Calculated properties

crystal; system; functional; remark; result
aqueous Si-O scission with H3PO4 as the etching species (Si(OH)F2-OSiH3 cluster for SiO2); with 6 extra explicit water molecules and 1 M etchant, via an associative route; PBE0-D3(BJ)/SMD//B3LYP-D4; "this method missed its lab check; the change with temperature is unreliable"; "log10 of the Eyring rate constant per bond (s⁻¹) at 80 °C and 1 M etchant 3.4; log10 of the Eyring rate constant per bond (s⁻¹) at 160 °C and 1 M etchant 3.1"
aqueous In-P scission with HF as the etching species (InCl2(H2O)-PH2 cluster for InP); 3 additional explicit waters, etchant concentration 1 mol/L, via initial coordination of the entering group to the metal; ωB97M-V/SMD//B3LYP-D4; "this method missed its lab check; the change with temperature is unreliable; the metal has fewer neighbors than in many solids, so may react far more easily than its film; the metal may hold too few waters; ωB97M-V's barriers on metals are below measured ones"; log10 of the Eyring rate constant per bond (s⁻¹) at 80 °C and 1 M etchant 2.3
breaking of the silicon-silicon bond in SiH2(SiH3)-SiH3 (a molecular model of silicon) by the F⁻ ion in water; with 4 extra explicit water molecules and 1 M etchant, via an associative route; DLPNO-CCSD(T)/CBS//B3LYP-D4 plus ωB97M-V/SMD solvation; "this method missed its lab check; the change with temperature is unreliable"; log10 of the Eyring rate constant per bond (s⁻¹) at 80 °C and 1 M etchant -6.5
OH⁻-mediated Si–N bond breaking in the SiF3-NHSiH3 cluster model of silicon nitride in water; etchant at 1 mol/L, no additional explicit waters, associative path; PBE0-D3(BJ)/SMD//B3LYP-D4; "this method missed its lab check; the change with temperature is unreliable; with so few waters the barrier may be far off; ωB97M-V's Si-N barriers are far below those from measured etch rates"; log10 of the Eyring rate constant per bond (s⁻¹) at 80 °C and 1 M etchant -3.0
the aqueous cleavage of the Sn-O bond of Sn(OH)3-OSn(OH)2CH3 (a cluster model of a tin-oxo resist) by H2O2 (keeping its O-O bond); 3 further explicit waters, etchant at 1 mol/L, a path on which the metal first binds the new group; LC-ωPBE-D3(BJ)/SMD//B3LYP-D4; "this method missed its lab check; the change with temperature is unreliable; the metal has fewer neighbors than in many solids, so may react far more easily than its film; the metal may hold too few waters; ωB97M-V's barriers on metals are below measured ones; forms with a further bridge, which can be much lower, were left out"; log10 of the Eyring rate constant per bond (s⁻¹) at 80 °C and 1 M etchant 5.8
aqueous cleavage of the Si-O bond of SiH(CH3)2-OSiH3 (a cluster model of a silylated oxide or low-k film) by water; 3 additional explicit water molecules, pure water, direct pathway without an adduct; r²SCAN-D4/SMD//B3LYP-D4; "this method missed its lab check; the change with temperature is unreliable"; "lg(k/s⁻¹) per bond from Eyring theory in pure H2O at 80 °C -4.4; lg(k/s⁻¹) per bond from Eyring theory in pure H2O at 160 °C -2.9"
aqueous Si–N hydrolysis of the Si(OH)3-NHSiH3 cluster model of SiN_x with water as the attacking species; neat H₂O, associative path, 6 added explicit H₂O; PBE0-D3(BJ)/SMD//B3LYP-D4; "this method missed its lab check; the change with temperature is unreliable; ωB97M-V's Si-N barriers are far below those from measured etch rates"; "lg(k/s⁻¹) per bond from Eyring theory in pure H2O at 80 °C 1.2; lg(k/s⁻¹) per bond from Eyring theory in pure H2O at 160 °C 1.5"
Si–N bond cleavage in Si(NHSiH3)2(NH2)-NHSiH3 (a silicon nitride cluster model) by HF2⁻ with NH4⁺ in aqueous solution; explicit solvation by 3 extra waters, 1 molar etchant in preassociated form, associative channel; r²SCAN-D4/SMD//B3LYP-D4; "this method missed its lab check; the change with temperature is unreliable; probably overstates the barrier, as another protonated group would leave first; ωB97M-V's Si-N barriers are far below those from measured etch rates"; log10 of the Eyring rate constant per bond (s⁻¹) at 80 °C and 1 M preassociated etchant 6.2
the aqueous oxidation of the Ge-Si bond of Ge(OH)-Si at a corner of a ten-atom cage cut from silicon and capped with H, as on a (111) face, with Si elsewhere (a cluster model of SiGe) by HO2⁻; 3 further explicit waters, etchant at 1 mol/L, multistep oxidation; LC-ωPBE-D3(BJ)/SMD//B3LYP-D4; "this method missed its lab check; the change with temperature is unreliable; ωB97M-V's barriers for Ge and SiGe are far above those from measured etch rates"; log10 of the Eyring rate constant per bond (s⁻¹) at 80 °C and 1 M etchant 2.1
aqueous Al-As scission with H3PO4 as the etching species (AlCl2(H2O)-AsH2 cluster for AlAs); 3 additional explicit waters, etchant concentration 1 mol/L, via initial coordination of the entering group to the metal; r²SCAN-D4/SMD//B3LYP-D4; "this method missed its lab check; the change with temperature is unreliable; the metal has fewer neighbors than in many solids, so may react far more easily than its film; the metal may hold too few waters; ωB97M-V's barriers on metals are below measured ones"; "log10 of the Eyring rate constant per bond (s⁻¹) at 80 °C and 1 M etchant 5.3; log10 of the Eyring rate constant per bond (s⁻¹) at 160 °C and 1 M etchant 6.6"
silicon–silicon bond cleavage of SiF3–SiH2CH3 by HF2⁻ in water, modelling carbon-doped silicon; with 3 extra explicit water molecules and 1 M etchant, via an associative route; ωB97M-V/C-PCM//B3LYP-D4; "this method missed its lab check; the change with temperature is unreliable"; log10 of the Eyring rate constant per bond (s⁻¹) at 80 °C and 1 M etchant -0.7
aqueous oxidation of the Si-Ge bond in SiH3-GeH3, a cluster model of SiGe, by peracetic acid with HF; 3 additional explicit water molecules, 1 M preassociated etchant, single-step oxidation; r²SCAN-D4/SMD//B3LYP-D4; "this method missed its lab check; the change with temperature is unreliable; ωB97M-V's barriers for Ge and SiGe are far above those from measured etch rates"; log10 of the Eyring rate constant per bond (s⁻¹) at 80 °C and 1 M preassociated etchant 0.1
Si-Br cleavage in Si(SiH3)3-Br by F⁻ (halogen-etched Si cluster model, aqueous); with 3 extra explicit water molecules and 1 M etchant, via an associative route; DLPNO-CCSD(T)/CBS//B3LYP-D4 plus ωB97M-V/SMD solvation; "this method missed its lab check; the change with temperature is unreliable; rough, as its top isn't a saddle"; log10 of the Eyring rate constant per bond (s⁻¹) at 80 °C and 1 M etchant 5.3
F⁻-induced Ti–O bond scission in the TiO2 model cluster Ti(OH)3-OTi(OH)3 in water; 2 additional explicit waters, etchant concentration 1 mol/L, via initial coordination of the entering group to the metal; r²SCAN-D4/SMD//B3LYP-D4; "this method missed its lab check; the change with temperature is unreliable; the metal has fewer neighbors than in many solids, so may react far more easily than its film; the metal may hold too few waters; ωB97M-V's barriers on metals are below measured ones; forms with a further bridge, which can be much lower, were left out"; log10 of the Eyring rate constant per bond (s⁻¹) at 80 °C and 1 M etchant 7.3
aqueous Si–O hydrolysis (cluster: SiH(GeH3)2-OH, model for: SiGe, reagent: H2O, assisting species: H3PO4); with 3 extra explicit water molecules and 1 M etchant, via an associative route; ωB97M-V/C-PCM//B3LYP-D4; "this method missed its lab check; the change with temperature is unreliable"; "log10 of the Eyring rate constant per bond (s⁻¹) at 80 °C and 1 M etchant 0.1; log10 of the Eyring rate constant per bond (s⁻¹) at 160 °C and 1 M etchant 0.6"
wet-chemical oxidation of the Si-Si bond in the silicon model cluster SiH3-SiH3 by aqueous H2O2; 6 more waters included explicitly, 1 mol dm⁻³ etchant, oxidation proceeds stepwise; r²SCAN-D4/SMD//B3LYP-D4; "this method missed its lab check; the change with temperature is unreliable"; log10 of the Eyring rate constant per bond (s⁻¹) at 80 °C and 1 M etchant -1.4
the aqueous cleavage of the Si-O bond of SiF3-OSiH3 (a cluster model of SiO2) by H3PO4; no further explicit waters, etchant at 1 mol/L, associative path; DLPNO-CCSD(T)/CBS//B3LYP-D4 plus ωB97M-V/SMD solvation; "this method missed its lab check; the change with temperature is unreliable"; "log10 of the Eyring rate constant per bond (s⁻¹) at 80 °C and 1 M etchant 2.3; log10 of the Eyring rate constant per bond (s⁻¹) at 160 °C and 1 M etchant 2.7"
aqueous-phase reaction of OH⁻ with the hydrogen-terminated Si10 cage that cleaves the Si(OH)-Si bond at a corner representing the (111) surface; with 3 extra explicit water molecules and 1 M etchant, via an associative route; r²SCAN-D4/SMD//B3LYP-D4; "this method missed its lab check; the change with temperature is unreliable"; log10 of the Eyring rate constant per bond (s⁻¹) at 80 °C and 1 M etchant 3.3
Si–Ge bond oxidation by aqueous H2O2/NH3 in the SiH(OH)2-GeH3 cluster model of SiGe; multi-step oxidation pathway, 3 extra explicit waters, 1 mol L⁻¹ pre-associated etchant; r²SCAN-D4/SMD//B3LYP-D4; "this method missed its lab check; the change with temperature is unreliable; ωB97M-V's barriers for Ge and SiGe are far above those from measured etch rates"; log10 of the Eyring rate constant per bond (s⁻¹) at 80 °C and 1 M preassociated etchant 6.3
neutral Si–Ge bond hydrolysis in Si(GeH3)(OH)2–GeH3 (SiGe cluster model) in water; cluster-continuum, 1 added explicit waters, pure H2O, direct pathway without adduct intermediate; ωB97M-V/C-PCM//B3LYP-D4; "this method missed its lab check; the change with temperature is unreliable; ωB97M-V's barriers for Ge and SiGe are far above those from measured etch rates"; "lg(k/s⁻¹) per bond from Eyring theory in pure H2O at 80 °C -2.1; lg(k/s⁻¹) per bond from Eyring theory in pure H2O at 160 °C -0.6"
aqueous cleavage of the Si-O bond of Si(OH)3-OAs(OH)2 (a cluster model of arsenic-doped oxide) by HO2⁻ (keeping its O-O bond); with 3 extra explicit water molecules and 1 M etchant, via an associative route; LC-ωPBE-D3(BJ)/SMD//B3LYP-D4; "this method missed its lab check; the change with temperature is unreliable"; log10 of the Eyring rate constant per bond (s⁻¹) at 80 °C and 1 M etchant 6.6
the aqueous cleavage of the Sn-O bond of Sn(CH3)(OH)2-OSn(OH)2CH3 (a cluster model of a tin-oxo resist) by HO2⁻ (keeping its O-O bond); 3 further explicit waters, etchant at 1 mol/L, a path on which the metal first binds the new group; ωB97M-V/SMD//B3LYP-D4; "this method missed its lab check; a lower path may exist; the metal has fewer neighbors than in many solids, so may react far more easily than its film; the metal may hold too few waters; ωB97M-V's barriers on metals are below measured ones; forms with a further bridge, which can be much lower, were left out"; log10 of the Eyring rate constant per bond (s⁻¹) at 25 °C and 1 M etchant 6.7
hydrolytic cleavage of the Si-O bond in aqueous Si(CH3)(OH)2-OSiH3 (a cluster representing a low-k OSG dielectric); neat H₂O, associative path, 2 added explicit H₂O; LC-ωPBE-D3(BJ)/SMD//B3LYP-D4; "this method missed its lab check; the change with temperature is unreliable"; "lg(k/s⁻¹) per bond from Eyring theory in pure H2O at 80 °C -6.0; lg(k/s⁻¹) per bond from Eyring theory in pure H2O at 160 °C -4.4"
the aqueous cleavage of the Ti-N bond of Ti(NH2)3-NHTi(NH2)3 (a cluster model of a nitrogen-rich nitride of Ti) by HO2⁻ (keeping its O-O bond); 3 further explicit waters, etchant at 1 mol/L, a path on which the metal first binds the new group; LC-ωPBE-D3(BJ)/SMD//B3LYP-D4; "this method missed its lab check; the change with temperature is unreliable; the metal has fewer neighbors than in many solids, so may react far more easily than its film; the metal may hold too few waters; ωB97M-V's barriers on metals are below measured ones; forms with a further bridge, which can be much lower, were left out"; log10 of the Eyring rate constant per bond (s⁻¹) at 80 °C and 1 M etchant 6.0
Si–N bond cleavage in the silicon nitride cluster model Si(NH2)2(OH)-NH2 by HF with HCl in aqueous solution; explicit solvation by 3 extra waters, 1 molar etchant in preassociated form, associative channel; PBE0-D3(BJ)/SMD//B3LYP-D4; "this method missed its lab check; the change with temperature is unreliable; ωB97M-V's Si-N barriers are far below those from measured etch rates"; log10 of the Eyring rate constant per bond (s⁻¹) at 80 °C and 1 M preassociated etchant 7.1
the aqueous cleavage of the Si-Br bond of Si(SiH3)3-Br (a cluster model of silicon after a halogen's etch) by acid hydrolysis with H3O⁺; 4 further explicit waters, etchant at 1 mol/L, associative path; ωB97M-V/C-PCM//B3LYP-D4; "this method missed its lab check; the change with temperature is unreliable; rough, as its top isn't a saddle; probably too high, as the hydronium must stay beside the bond"; "log10 of the Eyring rate constant per bond (s⁻¹) at 80 °C and 1 M etchant 1.7; log10 of the Eyring rate constant per bond (s⁻¹) at 160 °C and 1 M etchant 2.0"
aqueous Ga-O scission with H3PO4 as the etching species (Ga(OH)F(H2O)-OGa(OH)2(H2O) cluster for Ga2O3); 3 additional explicit waters, etchant concentration 1 mol/L, via initial coordination of the entering group to the metal; ωB97M-V/C-PCM//B3LYP-D4; "this method missed its lab check; the change with temperature is unreliable; the metal has fewer neighbors than in many solids, so may react far more easily than its film; the metal may hold too few waters; ωB97M-V's barriers on metals are below measured ones; forms with a further bridge, which can be much lower, were left out"; "log10 of the Eyring rate constant per bond (s⁻¹) at 80 °C and 1 M etchant 3.1; log10 of the Eyring rate constant per bond (s⁻¹) at 160 °C and 1 M etchant 4.9"
aqueous oxidation of the Ge-H bond of GeH2(SiH3)-H (a SiGe cluster model) by H2O2 with HCl; 3 additional explicit water molecules, 1 M preassociated etchant, single-step oxidation; PBE0-D3(BJ)/SMD//B3LYP-D4; "this method missed its lab check; the change with temperature is unreliable; B3LYP-D4 and ωB97M-V disagree, so the saddle may be misplaced; ωB97M-V's barriers for Ge and SiGe are far above those from measured etch rates"; log10 of the Eyring rate constant per bond (s⁻¹) at 80 °C and 1 M preassociated etchant -4.0
neutral Y–O bond hydrolysis in YCl2(H2O)–OY(OH)2(H2O) (Y2O3 cluster model) in water; hydrolyzed in pure water, 3 more waters included explicitly; LC-ωPBE-D3(BJ)/SMD//B3LYP-D4; "this method missed its lab check; the change with temperature is unreliable; the metal has fewer neighbors than in many solids, so may react far more easily than its film; the metal may hold too few waters; ωB97M-V's barriers on metals are below measured ones; forms with a further bridge, which can be much lower, were left out"; "lg(k/s⁻¹) per bond from Eyring theory in pure H2O at 80 °C 4.7; lg(k/s⁻¹) per bond from Eyring theory in pure H2O at 160 °C 6.0"
Si-Si bond cleavage in Si(OH)3-SiH(SiH3)2 (a cluster model of silicon) by OH⁻ in aqueous solution; with 3 extra explicit water molecules and 1 M etchant, via an associative route; LC-ωPBE-D3(BJ)/SMD//B3LYP-D4; "this method missed its lab check; the change with temperature is unreliable"; log10 of the Eyring rate constant per bond (s⁻¹) at 80 °C and 1 M etchant 4.8
reaction of the OH⁻ anion with Ti(OH)3–OTi(OH)3 (model compound for TiO2) that cleaves the Ti–O linkage in water; hydrolysis route, +1 explicit H2O, 1 M etchant; PBE0-D3(BJ)/SMD//B3LYP-D4; "this method missed its lab check; the change with temperature is unreliable; the metal has fewer neighbors than in many solids, so may react far more easily than its film; the metal may hold too few waters; with so few waters the barrier may be far off; ωB97M-V's barriers on metals are below measured ones; forms with a further bridge, which can be much lower, were left out"; log10 of the Eyring rate constant per bond (s⁻¹) at 80 °C and 1 M etchant 8.0
the aqueous cleavage of the Ge-Ge bond of Ge(OH)3-GeH3 (a cluster model of germanium) by NH2O⁻; 3 further explicit waters, etchant at 1 mol/L, associative path; ωB97M-V/C-PCM//B3LYP-D4; "this method missed its lab check; the change with temperature is unreliable; ωB97M-V's barriers for Ge and SiGe are far above those from measured etch rates"; log10 of the Eyring rate constant per bond (s⁻¹) at 80 °C and 1 M etchant 1.8